Calculated properties

With PBE, we obtain for a neutral missing Cl atom (v_Cl) in CsCl (cesium chloride) in Cmmm (32-atom supercell at -3% equibiaxial strain parallel to (110), Cl-rich growth conditions) (remark: doubtful: it includes the strain energy of another functional's geometry) an E_form of 4.3 eV. Calculations on a neutral Co-on-Al antisite defect (Co_Al) in FeAl3Co4 in Im-3m (32-atom supercell, referenced to the pure elements) with PBE yield an E_form of 1.7 eV. Calculations on a neutral Sn vacancy (site 1 of 3) in SnC in P63mc (36-atom cell, Sn-rich) with PBE yield an E_form of 6.0 eV. With LDA, we obtain for a neutral missing W atom (v_W) in MoW2Nb in C2/m (32-atom supercell, referenced to the pure elements) (remark: doubtful: it includes the strain energy of another functional's geometry) an E_form of 4.6 eV. Calculations on a neutral C-on-N antisite defect (C_N) in Hf2CN in R-3m (28-atom supercell, referenced to the pure elements) with MACE-MPA-0 (machine-learned potential) yield an E_form of 1.5 eV. Calculations on a neutral missing N atom (v_N) (next to 2 Sc and 4 Y) in YScN2 in P4/mmm (32-atom supercell, referenced to the pure elements) with PBEsol yield an E_form of 3.4 eV. With MACE-MPA-0 (machine-learned potential), we obtain for a neutral missing O atom (v_O) (site 5 of 5) in In2GeSiO7 in Cm (33-atom supercell, referenced to the pure elements) an E_form of 5.2 eV. With PBEsol, we obtain for a neutral F interstitial (F_i) in ordered Mg0.5Zn0.5O in R-3m (28-atom supercell, referenced to the pure elements) an E_form of 1.8 eV.